Simulation summary

methylated amorphous SiO2 (a model of SiOCH), with 2.8 Si-CH3 and 1.4 OH per nm², reaction AcOH → OAc* + H* (by O-H scission, opening one of the surface's Si-O bonds; AcOH = acetic acid), 1.45 nm² cell
functional: r2SCAN+rVV10
remark: one patch of a glass that a learned potential made; the slab may have a lower form
Bader charge of the reacting Si atom at the transition state: 3.34 e
Bader charge of the reacting H atom at the transition state: 0.65 e